Calculated properties

Calculations on a complex of substitutional gold and substitutional carbon (Au_Si–C_Si) in diamond cubic silicon in Fd-3m (charge 0, spin 1/2, about Cs symmetry, nucleus: Si with 4 Si at 2.35 to 2.37 Å, 3.88 Å from the atom with the most spin, mean of 2 alike) with PBEsol on HSE06 geometries (remark: the isotropic part lacks core polarization) yield an isotropic HFCC of ²⁹Si of -24.3 MHz and a ²⁹Si anisotropic HFCC A_aniso (A∥ = A_iso + 2A_aniso) of -4.50 MHz.
With PBEsol on HSE06 geometries, we obtain for an iridium dopant on a silicon site (Ir_Si) in alpha-quartz silica in P3_221 (charge 0, spin 3/2, about C1 symmetry, nucleus: Si with 4 O at 1.61 to 1.62 Å, 3.18 Å from the atom with the most spin) (remark: the isotropic part lacks core polarization) an isotropic HFCC of ²⁹Si of -4.83 MHz and a ²⁹Si anisotropic HFCC A_aniso (A∥ = A_iso + 2A_aniso) of -0.80 MHz.